Simulation summary

When cubic Au2CuIn (Fm-3m) is calculated with DFT-PBEsol, the density of states within about 0.2 eV of the Fermi level is 0.262 states/eV per atom and the mean Fermi velocity is 13.32 10⁵ m/s. We ran DFT-PBEsol on monoclinic Ru3Si4 (C2/m) (at the lattice parameters of Ni3Si4) and found that its density of states within about 0.2 eV of the Fermi level is 0.376 states/eV per atom.